With DFT-HSE06, we obtain for Sr2NH in R3m (on the lattice of Ba2NH) a calculated minimum vertical band gap of 2.760 eV. Calculations on Hf2Ti2SSe7 in P3m1 (+2% biaxial strain in the (0001) plane) with vdW-DF2 (remark: doubtful: the gap is so narrow that the bands may be crossed or inverted) yield a calculated minimum vertical band gap of 0.215 eV. With ωB97X, we obtain for Ca2ScTaO6 in #123 a calculated minimum vertical band gap of 9.622 eV. With vdW-DF2, we obtain for Li6PO5I in #216 a calculated minimum vertical band gap of 5.014 eV.